Computed values

compound, system, method, remark, result
amorphous gallium-zinc oxide (1:5 Ga:Zn), "O atom (bonded to 1 Ga and 3 Zn; 2.89 Å from the defect) at interstitial H (charge +1; as a hydroxyl; nearest metals Ga at 2.4 Å, Zn at 2.4 Å, Zn at 2.5 Å, Ga at 2.6 Å and Zn at 2.7 Å)", LAK on r²SCAN geometries, "such values missed their lab check; a learned potential made the glass; the sign means little, as η is near 1", NQCC C_Q for ¹⁷O -2.86 MHz
amorphous indium-gallium oxide (3:1 In:Ga), "O atom (bonded to 4 In at 2.12 to 2.29 Å), no defects, quench #8", HSE06 on r²SCAN geometries, such values missed their lab check; a learned potential made the glass, NQCC C_Q for ¹⁷O 2.55 MHz
amorphous In-Zn oxide (In:Zn = 1:2), "O atom (bonded to 2 In and 2 Zn at 1.95 to 2.61 Å), defect-free, quenched sample 6", HSE06 on r²SCAN geometries, such values missed their lab check; a learned potential made the glass, NQCC C_Q for ¹⁷O 1.74 MHz
amorphous indium-gallium oxide (1:5 In:Ga), "O atom (bonded to 1 In and 2 Ga; 2.77 Å from the defect) at an O vacancy (charge 0; the missing O was bonded to 3 Ga; nearest metals Ga at 1.4 Å, Ga at 1.6 Å, Ga at 2.8 Å, Ga at 3.2 Å and Ga at 3.4 Å)", DFT (r2SCAN), such values missed their lab check; a learned potential made the glass, NQCC C_Q for ¹⁷O 4.90 MHz; EFG tensor asymmetry 0.33
amorphous indium-zinc oxide (1:3 In:Zn), "O atom (neighbours Zn at 1.81 Å (which has 3 O), Zn at 1.88 Å (4 O), Zn at 2.06 Å (4 O), Zn at 2.07 Å (4 O); 2.76 Å from the defect) at an O vacancy (charge +2; the missing O was bonded to 1 In and 3 Zn; nearest metals Zn at 2.4 Å, In at 2.4 Å, Zn at 2.5 Å, Zn at 2.7 Å and Zn at 2.9 Å)", LAK on r²SCAN geometries, such values missed their lab check; a learned potential made the glass, NQCC C_Q for ¹⁷O 3.64 MHz; EFG tensor asymmetry 0.49
amorphous gallium-zinc oxide (1:1 Ga:Zn), "O atom (bonded to 2 Ga and 1 Zn; 2.75 Å from the defect) at interstitial H (charge +1; as a hydroxyl; nearest metals Zn at 2.2 Å, Ga at 2.3 Å, Zn at 2.4 Å, Zn at 2.6 Å and Ga at 2.6 Å)", DFT (r2SCAN), such values missed their lab check; a learned potential made the glass, NQCC C_Q for ¹⁷O 5.05 MHz; EFG tensor asymmetry 0.66
amorphous InGaZnO_x (In/Ga/Zn molar ratio 1/4/1), "O atom (bonded to 2 Ga and 1 Zn; 3.99 Å from the defect) at an O vacancy holding one H (charge +1; as H on metal; the missing O was bonded to 3 Ga; nearest metals Ga at 1.8 Å, Ga at 2.0 Å, Ga at 2.5 Å, Ga at 3.4 Å and In at 3.6 Å)", DFT (r2SCAN), such values missed their lab check; a learned potential made the glass, NQCC C_Q for ¹⁷O 5.66 MHz; EFG tensor asymmetry 0.60
amorphous In-Ga-Zn oxide (In:Ga:Zn = 2:3:1), "O atom (bonded to 1 In, 1 Ga and 1 Zn at 1.84 to 2.13 Å), defect-free, quenched sample 3", DFT (r2SCAN), such values missed their lab check; a learned potential made the glass, NQCC C_Q for ¹⁷O -3.61 MHz; EFG tensor asymmetry 0.81
amorphous indium-gallium oxide (1:2 In:Ga), "O atom (bonded to 3 Ga; 3.06 Å from the defect) at an O vacancy with one H 2.3 Å away (charge -1; as H on metal; the missing O was bonded to 1 In and 3 Ga; the metals nearest to the vacant site are Ga at 1.6 Å, Ga at 1.7 Å, Ga at 2.3 Å, In at 2.7 Å and Ga at 3.3 Å)", HSE06 on r²SCAN geometries, "such values missed their lab check; a learned potential made the glass; metals trap two of the electrons, and in HSE06 such forms are almost never as stable as charge +1", NQCC C_Q for ¹⁷O 5.75 MHz
amorphous InGaZnO_x (In/Ga/Zn molar ratio 3/2/1), "O atom (neighbours Ga at 1.90 Å (which has 4 O), In at 2.28 Å (5 O), In at 2.34 Å (6 O), In at 2.35 Å (5 O); 2.48 Å from the defect) at an O vacancy (charge 0; the missing O was bonded to 4 In; nearest metals In at 1.7 Å, In at 2.1 Å, In at 2.1 Å, In at 2.3 Å and Ga at 3.3 Å)", LAK on r²SCAN geometries, such values missed their lab check; a learned potential made the glass, NQCC C_Q for ¹⁷O -1.93 MHz; EFG tensor asymmetry 0.32
Ga2O3 with an amorphous structure, "O atom (bonded to 3 Ga; 2.83 Å from the defect) at an O vacancy holding two H (charge 0; as two H on metals; the missing O was bonded to 3 Ga; nearest metals Ga at 1.9 Å, Ga at 2.2 Å, Ga at 2.6 Å, Ga at 2.7 Å and Ga at 2.9 Å)", LAK on r²SCAN geometries, such values missed their lab check; a learned potential made the glass, NQCC C_Q for ¹⁷O 5.16 MHz
amorphous Ga-Zn oxide (Ga:Zn = 2:1), "O atom (bonded to 2 Ga and 1 Zn at 1.83 to 1.91 Å), defect-free, quenched sample 8", HSE06 on r²SCAN geometries, such values missed their lab check; a learned potential made the glass, NQCC C_Q for ¹⁷O 5.61 MHz